Simulation summary

| formula | symmetry | theory | ΔH_f [eV/atom] |
|---|---|---|---|
| AgPd3La2 | Pnma, no. 62 | r2SCAN | -0.7 |
| AgPd5Y2 | Pbam, no. 55 | r2SCAN | -0.8 |
| Mg5Ca7Sr | Imm2, no. 44 | r2SCAN | 0.0 |
| Rb2SrMgBi2 | Pmc21 | r²SCAN+rVV10 | -0.7 |
| RhMg3 | P63cm, no. 185 | r2SCAN | -0.3 |
| In2Ir2B | Immm, no. 71 | r2SCAN | -0.3 |
| Hg2La3 | I4/mmm, no. 139 | r2SCAN | -0.5 |
| Nb2V4Sn3C3 | C2/c | r2SCAN | -0.4 |